Q: What does DFT (PBEsol) give for Pb4Mg4S7Se (space group Cm)?
A: The calculated electronic band gap is 1.3 eV.

Task: estimate the PBE0 result for ZrSiC2 (space group P63mc) (biaxial ε_∥ = +1.5%, (0001) plane).
Answer: calculated electronic band gap 2.3 eV

Q: What does DFT (PBEsol) give for IrCu (space group P-6m2) (biaxial ε_∥ = +1.5%, (0001) plane)?
A: The calculated electronic band gap is 0.0 eV.

Task: estimate the HSE06@PBE result for MgCdGa2Al2O8 (space group Imm2) (+1% axial strain in the [100] direction).
Answer: calculated electronic band gap 4.4 eV